{"formula": "the gas-phase dissociative ionization e⁻ + SiH(NsBu2) → SiH + NsBu2⁺ (rearranged) + 2 e⁻", "xc": "ωB97M-V//ωB97X-D3(BJ)", "remark": "not checked against measurements", "thermochemical onset at 0 K [eV]": 8.51}
{"formula": "the gas-phase dissociative electron attachment e⁻ + PH2(OMe) → PH2 + OCH3⁻", "xc": "ωB97M-V//ωB97X-D3(BJ)", "remark": "not checked against measurements", "thermochemical onset at 0 K [eV]": 1.91}
{"formula": "gas-phase dissociative ionization e⁻ + Et2S2 → CH3CH2S⁺ (rearranged) + CH3CH2S + 2 e⁻", "case": "parent molecule: diethyl disulfide", "xc": "PBE0-D3(BJ)//ωB97X-D3(BJ)", "remark": "not checked against measurements", "thermochemical onset at 0 K [eV]": 9.97}
{"formula": "gas-phase dissociative ionization e⁻ + InMe2(AsH3) → InMe2⁺ + AsH3 + 2 e⁻", "xc": "r²SCAN-D4//ωB97X-D3(BJ)", "remark": "not checked against measurements", "thermochemical onset at 0 K [eV]": 6.10}
{"formula": "gas-phase dissociative electron attachment e⁻ + IrCp(CO)(NMe3) → Ir(CO)(NMe3) + Cp⁻", "xc": "B2GP-PLYP-D3(BJ)//ωB97X-D3(BJ)", "remark": "not checked against measurements", "thermochemical onset at 0 K [eV]": 1.35}
{"formula": "gas-phase dissociative ionization e⁻ + Ru(Me-amd)(CO)2 → Ru(CO)2⁺ + Me-amd + 2 e⁻", "case": "Me-amd: N,N'-dimethylacetamidinato", "xc": "ωB97M-V//ωB97X-D3(BJ)", "remark": "not checked against measurements", "thermochemical onset at 0 K [eV]": 11.22}
{"formula": "gas-phase dissociative ionization e⁻ + SeEt2 → SeEt + C2H5⁺ + 2 e⁻", "xc": "ωB97M-V//ωB97X-D3(BJ)", "remark": "not checked against measurements", "thermochemical onset at 0 K [eV]": 10.54}
{"formula": "gas-phase formation of a rearranged O2CH⁺ ion via e⁻ + Fe(O2CH)2 → Fe(O2CH) + O2CH⁺ + 2e⁻", "xc": "B2GP-PLYP-D3(BJ)//ωB97X-D3(BJ)", "remark": "not checked against measurements; a ground state's spin is unsure", "thermochemical onset at 0 K [eV]": 12.45}
{"formula": "dipolar dissociation (DD) channel e⁻ + TaCl5(NH3) → Cl⁻ + [TaCl4(NH3)]⁺ + e⁻ (gas phase)", "xc": "r²SCAN-D4//ωB97X-D3(BJ)", "remark": "not checked against measurements", "thermochemical onset at 0 K [eV]": 6.87}
{"formula": "gas-phase dissociative ionization e⁻ + AlMe2(NiPr2) → AlMe2 + NiPr2⁺ (rearranged) + 2 e⁻", "xc": "PBE0-D3(BJ)//ωB97X-D3(BJ)", "remark": "not checked against measurements", "thermochemical onset at 0 K [eV]": 8.92}
{"formula": "gas-phase EI fragmentation ReO2 + e⁻ → [ReO]⁺ + O + 2e⁻", "xc": "r²SCAN-D4//ωB97X-D3(BJ)", "remark": "not checked against measurements; a ground state's spin is unsure", "thermochemical onset at 0 K [eV]": 15.51}
{"formula": "the gas-phase dissociative ionization e⁻ + AsH2(SMe) → AsH2⁺ + SMe + 2 e⁻", "xc": "B2GP-PLYP-D3(BJ)//ωB97X-D3(BJ)", "remark": "not checked against measurements", "thermochemical onset at 0 K [eV]": 11.76}
{"formula": "gas-phase dissociative ionization e⁻ + BEtCl2 → BEtCl⁺ + Cl + 2 e⁻", "xc": "r²SCAN-D4//ωB97X-D3(BJ)", "remark": "not checked against measurements", "thermochemical onset at 0 K [eV]": 11.78}
{"formula": "gas-phase ionizing electron–Si2H5Cl collision yielding H + SiH2ClSiH2⁺ + 2e with the ion in a rearranged structure", "case": "parent molecule: chlorodisilane", "xc": "PBE0-D3(BJ)//ωB97X-D3(BJ)", "remark": "not checked against measurements", "thermochemical onset at 0 K [eV]": 10.86}
{"formula": "the gas-phase dissociative electron attachment e⁻ + GeHF2Cl → GeHFCl⁻ + F", "xc": "PBE0-D3(BJ)//ωB97X-D3(BJ)", "remark": "not checked against measurements", "thermochemical onset at 0 K [eV]": 2.44}
{"formula": "gas-phase dissociative electron attachment e⁻ + GaMe2(OMe) → GaMe(OMe)⁻ + CH3", "xc": "PBE0-D3(BJ)//ωB97X-D3(BJ)", "remark": "not checked against measurements", "thermochemical onset at 0 K [eV]": 1.73}